First-principles data

crystal; space group; theory; density of states within about 0.2 eV of the Fermi level [states/eV per atom]
ordered Ru2Ge0.5Si0.5; P4/mmm, tetragonal; DFT-HSE06; 0.906
ordered Ta0.5Nb1.5CP; P3m1, trigonal; DFT-PBEsol; 0.323
ordered AgGaS1.5Te0.5; P3m1, trigonal; LAK; 0.270
BaMg; Fd-3m; r2SCAN-L; 0.235